Computed values

At the LDA level, a substitutional indium impurity at the silicon site (InSi) in BaSiSe3 (C2/m) (1 in 8) (remark: doubtful: it includes the strain energy of another functional's geometry) shows a substitution energy of 1.3 eV.

According to PET-OMat-S (machine-learned potential), a substitutional platinum impurity at the ruthenium site (PtRu) in MgLa4Ru (F-43m) (1 in 4) has a substitution energy of -1.7 eV.

According to PBEsol, a substitutional tantalum impurity at the lanthanum site (TaLa) in rhombohedral LaAlO3 (R-3c) (1 in 8) has a substitution energy of 7.3 eV.

According to GAM, a substitutional bismuth impurity at the tellurium site (BiTe) (next to 2 Cd and 2 Mg) in ordered Mg0.25Cd0.75Te (Amm2) (1 in 16) (remark: doubtful: it includes the strain energy of another functional's geometry) has a substitution energy of 2.2 eV.

At the HSE06 level, a substitutional mercury impurity at the zinc site (HgZn) in stannite-type Cu2ZnSnS4 (1 in 4) (remark: doubtful: it includes the strain energy of another functional's geometry) shows a substitution energy of 1.5 eV.

According to PET-MAD-S 1.6 (machine-learned potential), a substitutional copper impurity at the gold site (CuAu) in Sr8RhAu2 (C2/m) (1 in 6) has a substitution energy of 2.0 eV.

At the PET-OMat-S (machine-learned potential) level, Li substituting for Ge in Zr3GeO8 (I-42m) (1 in 4) shows a substitution energy of 6.0 eV.

At the HSE06 level, a substitutional indium impurity at the mercury site (InHg) in ordered Mg0.5Hg0.5Te (Pmn21) (1 in 8) shows a substitution energy of 0.4 eV.

According to r2SCAN+SOC, a substitutional antimony impurity at the germanium site (SbGe) in MgYGe (I4/mmm) (1 in 10) (remark: doubtful: it includes the strain energy of another functional's geometry) has a substitution energy of -0.5 eV.

According to r2SCAN+SOC, a substitutional indium impurity at the boron site (InB) in Ni2B (I4/mcm) (1 in 8) has a substitution energy of 4.0 eV.

At the r2SCAN-L level, Sn substituting for Si in β-ZrSi (Cmcm) (1 in 12) (remark: doubtful: it includes the strain energy of another functional's geometry) shows a substitution energy of 1.6 eV.

At the r2SCAN level, a substitutional nitrogen impurity at the carbon site (NC) (site 3 of 5) in Si6C5Ge (Pm) (1 in 10) shows a substitution energy of 0.1 eV.

According to PET-OMat-S (machine-learned potential), a substitutional hafnium impurity at the plutonium site (HfPu) in PuZn2 (Fd-3m) (1 in 8) has a substitution energy of 0.3 eV.

At the HSE06 level, a substitutional indium impurity at the tin site (InSn) in SnGe6Se3Te4 (Cm) (1 in 4) (remark: doubtful: it includes the strain energy of another functional's geometry) shows a substitution energy of 0.1 eV.

According to r2SCAN, Mo substituting for Nb in BiNbO4 (C2/c) (1 in 4) has a substitution energy of 3.1 eV.

At the PBEsol level, a substitutional selenium impurity at the silicon site (SeSi) (site 1 of 2) in beta-B3Si (1 in 16) shows a substitution energy of 0.5 eV.